Al4SnSiSe2 in I-4 was studied in HSE, where its lattice constant a equals 5.829 Å, its lattice constant c equals 11.80 Å, its density equals 3.419 g/cm³ and its mean distance to the nearest neighbour equals 2.484 Å.
DyPo in R-3m was studied in GGA-PBEsol, where its lattice constant a equals 4.460 Å, its lattice constant c equals 11.14 Å, its density equals 9.640 g/cm³, its mean distance to the nearest neighbour equals 3.175 Å, its shortest distance from Dy to its first shell of neighbours equals 3.175 Å and its longest distance from Dy to its first shell of neighbours equals 3.175 Å.